CaTiO3 with the perovskite structure, (110) film at 0% biaxial strain, space group P-1 by DFT (PBEsol) (remark: not checked against measurements) => wavenumber of the lowest-lying optic mode at the Brillouin-zone centre (20-atom cell, no LO–TO splitting) 29 cm-1, highest Γ-point optical phonon frequency (20-atom cell, without LO-TO splitting) 799 cm-1